Computed values

diamond cubic silicon, substitutional Re dopant, charge 0, spin 1/2, about D2d symmetry, nucleus: Si with 4 Si at 2.35 to 2.37 Å, 3.86 Å from the atom with the most spin, mean of 4 alike | DD-PBE0 on HSE06 geometries (remark: a mean over unlike nuclei or directions) | Voronoi spin population of the atom 0.008 electrons
4H-silicon carbide (P6₃mc), F-O pair (Fᵢ–Oᵢ), 4H polytype, charge 0, spin 1/2, about Cs symmetry, nucleus: Si with 4 C at 1.88 to 1.91 Å, 4.6 Å from the atom with the most spin | r2SCAN on HSE06 geometries (remark: this charge is never the stable one) | Voronoi spin population of the atom 0.025 electrons
low quartz (silicon dioxide), F-F pair (F_O–F_O), charge -1, spin 1/2, about C1 symmetry, nucleus: F with 1 Si at 1.65 Å, part of the defect, 1.65 Å from the atom with the most spin | r2SCAN on HSE06 geometries (remark: this charge is never the stable one) | Voronoi spin population of the atom 0.033 electrons
beta-silicon nitride (P6₃/m), C-C pair (C_N–C_N), charge -1, spin 1/2, on the N site with 3 Si at a mean 1.73 Å and the N site with 3 Si at a mean 1.73 Å, about C3h symmetry, nucleus: Si with 4 N at 1.73 to 1.74 Å, 4.35 Å from the atom with the most spin, mean of 6 alike | PBEsol on HSE06 geometries (remark: this charge is never the stable one) | Voronoi spin population of the atom 0.001 electrons
wurtzite ZnO (P63mc), In on Zn's site next to a vacancy of Zn, charge +1, spin 1, about Cs symmetry, nucleus: In with 4 O at 1.99 to 2.14 Å, part of the defect, 4.57 Å from the atom with the most spin | HSE06 | Voronoi spin population of the atom -0.001 electrons
monoclinic hafnia (P2₁/c), F-vacancy pair (F_O–Vac_O), charge 0, spin 1/2, on the O site with 4 Hf at a mean 2.20 Å and the O site with 3 Hf at a mean 2.08 Å, about C1 symmetry, nucleus: Hf with 7 O at 2.04 to 2.26 Å, 5.75 Å from the atom with the most spin | HSE06 | Voronoi spin population of the atom 0.008 electrons | net s-electron spin within the atom's projector augmented-wave sphere 0.001 electrons | N_d↑ − N_d↓ in the atom's PAW sphere 0.007 electrons
ordered Hf₀.₅Zr₀.₅O₂ (Pc), Al-vacancy pair (Al_Hf–Vac_O), polar orthorhombic phase, Hf and Zr in alternate (001) planes, charge +2, spin 1/2, on the O site with 2 Hf and 2 Zr at a mean 2.19 Å, about C1 symmetry, nucleus: Hf with 7 O at 2.05 to 2.29 Å, 3.75 Å from the atom with the most spin | HSE06 | Voronoi spin population of the atom -0.001 electrons | N_d↑ − N_d↓ in the atom's PAW sphere -0.001 electrons
anatase (titania), Fe replacing Ti, charge +2, spin 2, about Cs symmetry, nucleus: Fe with 6 O at 1.78 to 1.90 Å, part of the defect and with the most spin | DD-PBE0 on HSE06 geometries (remark: a lower, rearranged state exists) | Voronoi spin population of the atom 2.512 electrons